{"formula": "4H-carborundum", "sg": "P63mc, #186", "case": "defect pair of O at the C position and O at the C position, 4H host, C1-symmetric defect of net charge 0", "xc": "PBEsol at r2SCAN's lattice", "mean distance from O to 2 Si neighbours (for the defect's O with the shorter distance to its nearest Si) [Å]": 1.708, "mean distance from O to 2 Si neighbours (for the defect's O with the longer distance to its nearest Si) [Å]": 1.808}
{"formula": "methylated amorphous SiO2 with 2.8 × 10¹⁴ Si-CH3/cm² and 1.4 × 10¹⁴ OH/cm² (SiOCH model)", "case": "reaction aniline → NHPh* + H* (by N-H scission, opening one of the surface's Si-O bonds), surface cell area 1.45 nm², p = 10 Pa", "xc": "transition-state theory on rev-vdW-DF2//r2SCAN+rVV10", "remark": "this method missed its lab check on sticking probabilities; one patch of a glass that a learned potential made; the product can fall back, so it assumes a further step that takes 1 s; the slab may have a lower form", "log10 of the net rate per site in s⁻¹, ignoring competing reactions (150 °C)": -10.6, "log10 of the net rate per site in s⁻¹, ignoring competing reactions (250 °C)": -11.2, "log10 of the net rate per site in s⁻¹, ignoring competing reactions (350 °C)": -11.6, "log10 of the net rate per site in s⁻¹, ignoring competing reactions (450 °C)": -11.8}
{"formula": "beta-trisilicon tetranitride", "case": "defect pair of B at the Si position and H in an interstitial position, net magnetization 1 μB (q = -1), 0 μB (q = -2), metastable geometry for q = -1", "xc": "DD-r2SCAN", "remark": "it has rearranged away from the named sites; one charge is never the lowest (negative U); the pair isn't bound at some charges", "transition level above valence band (-1/-2) [eV]": 2.79, "transition level below conduction band (-1/-2) [eV]": 4.16}
{"formula": "α-aluminum(III) oxide", "case": "N in an interstitial position, charge +1, spin 1, about C1 symmetry, nucleus: N with 1 O at 1.26 Å and 2 Al at 1.90 to 2.15 Å, part of the defect and with the most spin", "xc": "hybrid DFT (HSE06)", "remark": "a lower, rearranged state exists; the ground state is unsure", "isotropic ¹⁴N hyperfine coupling a [MHz]": 19.6, "axial ¹⁴N hyperfine coupling b (A∥ = a + 2b) [MHz]": -17.7, "quadrupole coupling eQVzz/h of ¹⁴N [MHz]": 2.42, "field-gradient asymmetry η": 0.17, "net spin on the atom (in its Voronoi cell) [electrons]": 1.142, "net s spin on the atom (in its PAW sphere) [electrons]": 0.028}